When Ti3SiN [Cmcm] is calculated with LDA, the incompressibility is 201 GPa. When Ti3MoAl2(10-13) surface [P-3m1] is calculated with r2SCAN, the electron work function is 4.3 eV. When SnPOF7 [Pbca] is calculated with r²SCAN+rVV10, the cell volume per atom is 14 Å^3/atom. We ran r2SCAN on Rh4GaSi3 [Pm] and found that its formation energy per atom is -0.8 eV atom⁻¹. When InSe3 [P1] is calculated with r²SCAN+rVV10, the cell volume per atom is 29 Å^3/atom. When Mn2Al [I4/mmm] is calculated with r2SCAN, the largest atomic magnetic moment is 3.13 Bohr magnetons, the saturation magnetization is 0.00 T, the magnitude of the spin polarization at the Fermi level is 0.00 % and the energy of the lowest non-ferromagnetic order relative to the ferromagnetic state is -41 meV per magnetic atom. When SrHfSb2 [R-3m] is calculated with the RPA on formation and cohesion (on r²SCAN's orbitals), the RPA energy of formation ΔEf is -0.86 eV atom⁻¹ and the atomisation energy per atom within the random phase approximation (RPA) is 4.20 eV atom⁻¹. When the (011) surface of TiV4W [C2/m] is calculated with r2SCAN, the specific surface energy is 2.5 J/m^2. We ran r2SCAN on CuGaGeS4 [I-4] and found that its cell volume per atom is 20 Å^3/atom. When GaSnSbO6 [P42nm] is calculated with r2SCAN, the incompressibility is 213 GPa. When Ag3AsSe3 [R3c] is calculated with evGW0, the calculated energy gap is 1.5 eV. We ran r2SCAN on Hf3ZnN(011) surface [Cmcm] and found that its electron work function is 3.7 eV. We ran r2SCAN on FeVO4 [Cc] and found that its shear modulus is 60 GPa and its Young's modulus (Y) is 154 GPa. We ran r2SCAN on In2SbSe [I41/amd] and found that its cell volume per atom is 26 Å^3/atom. When I-Cu2MoS4 [I-42m] (scheme: MBD-FI, parts: layers) is calculated with HSE06+TS (on r²SCAN+D4's structures), the exfoliation energy per unit area (HSE06+TS-vdW) is 26.8 meV/Å^2. When the (10-13) surface of SrAcIn [P63/mmc] is calculated with r2SCAN, the specific surface energy is 0.7 J/m^2. We ran r²SCAN+rVV10 on clinopyroxene ZnSiO3(010) surface [C2/c] and found that its ionisation energy is 7.4 eV. We ran r2SCAN on Na3Ba9Pd2 [P-3m1] and found that its mean E_vac for a set of vacancies is 0.62 eV. We ran PET-OMat scaled to r²SCAN, in a cluster expansion on structures that the potential relaxed and DFT didn't on NdNiAl [P-62m] (pair: Al Ni) (remark: or higher) and found that its disordering temperature T_dis (DFT-scaled MLIP-CE) is 4000 K and its onset temperature of the fully disordered phase (DFT-scaled ML-potential cluster expansion) is 4000 K. We ran the study of a defect (r²SCAN, against HSE06's band edges) on a substitutional Ni impurity at the Ta site (Ni_Ta) in ferroelectric LiTaO3 and found that its formation energy of the defect with the Fermi level at mid-gap, under growth conditions that favour it is 1.63 eV. When Ir is calculated with r2SCAN, the mean E_vac for a set of vacancies is 1.65 eV. When AgAsS [Pnma] is calculated with r2SCAN, the high-frequency dielectric constant ε∞ (r2SCAN) is 11.80. We ran r²SCAN+rVV10 on Ca2ZrTiGe2O10 [P-1] and found that its D_calc is 4.36 g/cm^3, its E_hull (compound itself excluded from the hull) is 17 meV per atom and its atomization energy per atom is 6.22 eV atom⁻¹. When NaAg5In7 [Imm2] is calculated with r2SCAN, the formation energy per atom is -0.1 eV atom⁻¹.